rev-vdW-DF2 predicts that the surface reaction CH₂C(OH)CHCO_ads → CH₂C(O)CHCO_ads + H_ads on single-crystal Rh(100) has a O-H distance in the transition state (breaking bond) of 1.43 Å, a magnitude of the transition state's imaginary frequency (rigid slab) of 791 cm-1, a net Bader charge on the adsorbate in the transition state of -0.73 e and a zero-point correction to the forward barrier of -0.17 eV.